| Compound | Case | Method | Remark | (1+/1−) transition level below the conduction band [eV] |
|---|---|---|---|---|
| F on O's site in amorphous InGaZnO4 (cooled at 3 K/ps) | at an O site originally bonded to Ga at 1.84 Å, In at 2.06 Å, In at 2.12 Å | DD-PBE0 | a learned potential made the glass; not checked against measurements; one site in one model | -0.41 |